{"formula": "Co3FeSi2", "sg": "No. 12", "case": "at 10 GPa", "xc": "LDA", "DOS within ~0.2 eV of E_F [states/eV per atom]": 0.997, "spin polarization ratio near the Fermi energy [%]": -40.37, "maximum atom-resolved spin moment [Bohr magnetons]": 2.042}
{"formula": "CoIr2W", "sg": "No. 40", "xc": "r2SCAN", "DOS within ~0.2 eV of E_F [states/eV per atom]": 0.459, "spin polarization ratio near the Fermi energy [%]": 0.62, "arithmetic mean of the Voigt and Reuss shear moduli [GPa]": 171.7, "Hill Young's modulus E_H [GPa]": 438.0, "maximum atom-resolved spin moment [Bohr magnetons]": 1.423, "relative energy vs. the Amm2 polymorph [meV per atom]": 10.60}